DFT results

| crystal | symmetry | theory | mean interlayer spacing ⟨d⟩ [Å] |
|---|---|---|---|
| MoW2S4Se2 | Cm | PBE+D3(BJ) | 6.132 |
| SnTaS2Se2 | Pm | r2SCAN+D3(BJ) | 5.953 |